Simulation summary

the trigonal ordered In<sub>0.75</sub>Al<sub>0.25</sub>As (11-20) surface [No. 156] (8.4 Å thick film) was studied in r²SCAN+rVV10, where its ionization potential equals 5.45 eV.
monoclinic WSrO<sub>4</sub> [No. 15] was studied in GW (G₀W₀@r²SCAN), where its calculated largest E<sub>g</sub> near the Fermi energy equals 6.988 eV and its calculated ε(lowest unoccupied) − ε(highest occupied) equals 6.988 eV.
monoclinic Hf<sub>3</sub>Sc<sub>2</sub>YN<sub>6</sub> [No. 12] was studied in TM, where its density of states N(E) averaged over approximately E<sub>F</sub> ± 0.4 eV equals 0.237 states/eV per atom.
The (11-20) surface of Pd2TeSe6 [P-31m] (13.4 Å film) was studied in HSE12s (remark: doubtful: it includes the strain energy of another functional's geometry), where its specific surface energy equals -0.22 J m⁻².
Within HSE06 hybrid DFT, a Sb<sub>Ge</sub> center in tetragonal NiZr<sub>4</sub>Ge [No. 97] (1 out of 4) is found to have a density of states N(E) averaged over approximately E<sub>F</sub> ± 0.4 eV of 0.840 states/eV per atom.
orthorhombic MoHfN<sub>2</sub> [No. 62] was studied in PET-OMat-S (machine-learned potential), where its mean atomic volume equals 10.9 A^3/atom.
A Cd<sub>Zn</sub> center in tetragonal Zn<sub>4</sub>PdPt<sub>2</sub> [No. 139] (1 out of 16) was studied in r²SCAN+SOC (remark: doubtful: it includes the strain energy of another functional's geometry), where its substitution energy equals 0.50 eV.
Within DFT (PBEsol), a Cl<sub>B</sub> center in trigonal Pt<sub>6</sub>YB<sub>2</sub> [No. 162] (1 out of 6) is found to have a substitution energy of 1.06 eV.
Within TASK, a (11-20) film of AlZnPS (ca. 13 Å thick, in the ordered crystal's own setting, outermost P sites occupied by N) is found to have a conduction band minimum below the vacuum level of 2.47 eV.
A neutral Va<sub>Pt</sub> center in tetragonal SnPtRh<sub>2</sub> [No. 123] (32-atom supercell) was studied in HSE06 hybrid DFT, where its density of states N(E) averaged over approximately E<sub>F</sub> ± 0.4 eV equals 0.530 states/eV per atom.
Within HSE06 hybrid DFT, the (11-20) surface of HfZrPd4In2 [P-6m2] (11.2 Å film) is found to have a vacuum work function of 4.29 eV.
Sn substituting for In in a sheet of In2Po5 (1 in 10) was studied in r²SCAN+D3(BJ), where its vacuum work function equals 4.17 eV.